Calculated properties

crystal & system & functional & remark & 0 K thermochemical limit for the reaction [eV] \\
\hline
the gas-phase dissociative electron attachment e⁻ + W(iPr)Cl5 → WCl5 + iPr⁻ & - & B2GP-PLYP-D3(BJ)//ωB97X-D3(BJ) & not checked against measurements & 1.38 \\
gas-phase dissociative electron attachment e⁻ + SnHEt2 → SnEt2⁻ + H & - & CCSD(T)//ωB97X-D3(BJ) & not checked against measurements & 1.11 \\
dissociative electron capture by gaseous ZrCl$_4$ to give ZrCl$_3$ + Cl⁻ & - & B2GP-PLYP-D3(BJ)//ωB97X-D3(BJ) & not checked against measurements & 1.43 \\
gas-phase dissociative electron attachment e⁻ + WO2Me → WO2⁻ + CH3 & - & r2SCAN-D4//ωB97X-D3(BJ) & not checked against measurements & 1.24 \\
the gas-phase dissociative ionization e⁻ + C3F8 → C2F5⁺ + CF3 + 2 e⁻ & parent molecule: octafluoropropane & ωB97M-V//ωB97X-D3(BJ) & - & 13.15 \\
the gas-phase dissociative ionization e⁻ + Ir(EtCp) → Ir⁺ + EtCp + 2 e⁻ & - & B2GP-PLYP-D3(BJ)//ωB97X-D3(BJ) & not checked against measurements; includes a large, rough spin-orbit shift; a ground state's spin is unsure & 11.96 \\
the gas-phase dissociative ionization e⁻ + SnCl(OH)3 → Sn(OH)3⁺ + Cl + 2 e⁻ & - & ωB97M-V//ωB97X-D3(BJ) & not checked against measurements & 11.80 \\
non-resonant production of the Sb⁺/O⁻ ion pair by electron impact on gaseous SbO & - & CCSD(T)//ωB97X-D3(BJ) & not checked against measurements; an atom's spin-orbit lowering may be too small & 11.46 \\
gas-phase reaction e + NbF$_2$ → NbF + F⁺ + 2e & - & B2GP-PLYP-D3(BJ)//ωB97X-D3(BJ) & not checked against measurements & 24.07 \\
gas-phase electron-impact ion-pair formation e⁻ + (LiCl)2 → LiCl⁺ + LiCl⁻ + e⁻ & - & ωB97M-V//ωB97X-D3(BJ) & not checked against measurements & 11.38 \\
dissociative electron attachment to gas-phase OsOCl$_4$ yielding OsOCl$_3$⁻ + Cl & - & B2GP-PLYP-D3(BJ)//ωB97X-D3(BJ) & not checked against measurements & -0.65 \\
gas-phase dissociative ionization e⁻ + AlMe3(CO) → AlMe2(CO) + CH3⁺ + 2 e⁻ & - & B2GP-PLYP-D3(BJ)//ωB97X-D3(BJ) & not checked against measurements & 12.77 \\